We ran HSE06 + spin-orbit coupling on As for Si in plane 3 (site 4, with 4 Si as neighbours) at a contact of amorphous Ti0.50Si0.50 on Si, sample 17 and found that its segregation energy E_seg from the bulk is -0.433 eV and its change in n-type Schottky barrier height is -0.260 eV.
We ran PET-MAD (a learned potential) on O adsorbed on monolayer Ni on Ru(0001) and found that its O adsorption energy at 1/4 ML coverage is -3.72 eV, its ΔE_ads(O, 1/4 → 1/2 ML) is -3.24 eV, its oxygen adsorption energy for the coverage step from 1/2 to 1 ML is -2.07 eV and its perpendicular O–substrate stretch at θ = 1/4 ML is 406 cm⁻¹.
We ran LDA (VASP, on a learned potential's structure) on a Mo Σ3(112) grain boundary with a vacancy at the loose site (2-fold supercell) and found that its segregation energy per point defect is -0.336 eV.
When the Si hop via Si1+–Si1+–O at the (110) Si/SiO2 interface (model A, strain ε = -0.1%, entry 61, d_Si–Si = 2.31 Å, θ_Si–O–Si = 150°) is calculated with r2SCAN (CP2K, on a learned potential's structure, mesh: 2), the defect formation energy relative to the atom in c-Si is 4.36 eV and the energy difference for the hop (final minus initial) is -2.24 eV.
When a Σ3(111) grain boundary in Mo with B in hole 1 is calculated with PET-MAD (a learned potential), the segregation energy per point defect is -2.06 eV, the E_GB is -0.119 J m⁻² and the GB excess volume is 0.534 Å.
We ran the mean of r2SCAN and BEEF-vdW on oxygen adsorbed on +2%-strained Al(111) with a subsurface Mo layer and found that its O adsorption energy at 1/4 ML coverage is -4.24 eV, its ΔE_ads(O, 1/4 → 1/2 ML) is -4.55 eV, its Δφ(θ = 1/4 ML) is -0.066 eV, its perpendicular O–substrate stretch at θ = 1/4 ML is 366 cm⁻¹ and its ΔE for exchanging the top two layers in the presence of oxygen is 0.99 eV per atom.
When oxygen adsorbed on a single atomic layer of platinum over silver on tantalum (110) subjected to +2% strain is calculated with PET-MAD (a learned potential), the O adsorption energy at 1/4 ML coverage is -3.00 eV, the ΔE_ads(O, 1/4 → 1/2 ML) is -2.12 eV, the oxygen adsorption energy for the coverage step from 1/2 to 1 ML is -0.506 eV and the perpendicular O–substrate stretch at θ = 1/4 ML is 241 cm⁻¹.
When the AlCl insertion step at the H3Si–PH2 bond is calculated with HSE06 (PySCF), the BE of the complex is 12.98 kJ mol⁻¹, the barrier to insertion is 77.88 kJ mol⁻¹ and the reaction energy ΔE is -98.18 kJ mol⁻¹.
When the Ga-for-Si substitution at plane 4, site 1 (4-fold coordinated by Si) in a-Ti0.50Si0.50-on-Si contact sample 3 is calculated with HSE06 + spin-orbit coupling, the segregation energy E_seg from the bulk is -1.10 eV and the change in n-type Schottky barrier height is 0.660 eV.
We ran PET-MAD (a learned potential) on the Si diffusion step via Si(3+)–C–O, where C replaces another Si(3+), in amorphous SiO2 with one O vacancy (entry 6, Si–Si bond length 2.32 Å, Si–O–Si bond angle 155°) strained by -1.0% and found that its energy difference for the hop (final minus initial) is -3.17 eV and its activation energy for migration is 0.709 eV.
We ran PET-OMATPES (a learned potential) on a Σ5 twist (100) grain boundary in Co, second form, with S in hole 1 and B in hole 2 and found that its segregation energy per point defect is -2.48 eV, its E_GB is -0.954 J m⁻² and its GB excess volume is 0.646 Å.
When the B-for-Si substitution at plane 3, site 1 (4-fold coordinated by Si) in a-Ti0.50Si0.50-on-Si contact sample 23 is calculated with DFT (r2SCAN), the dopant-induced volume change ΔV is -10.5 Å3, the E_res after dopant removal is 0.00012 eV and the unsigned residual change in volume following dopant removal is 0.077 Å3.
When the Ru (10-11) grain boundary with P at interstitial site 3 is calculated with PET-MAD (a learned potential), the segregation energy per point defect is 0.0827 eV and the GB excess volume is 1.02 Å.
We ran PET-MAD (a learned potential) on O2 on a monolayer of Au on Ir(111), with oxygen at 3/8 ML, away from the pair and found that its E_a for O2 dissociation is 0.00 eV and its E_ads(O2, dissociative) is -2.03 eV.
We ran LDA (SIESTA, unrelaxed, basis: double-ζ polarised) on a (10-13) grain boundary in Ru (structure 2) with a vacancy at the tight site in a 3-fold supercell and found that its specific resistance is 0.5624 fΩ m².
When the Mo Σ3(112) GB with interstitial O (site 3) and substitutional S (large-volume site) in a 3× supercell is calculated with PET-MAD (a learned potential), the segregation energy per point defect is -1.03 eV, the E_GB is -0.314 J m⁻² and the GB excess volume is 0.663 Å.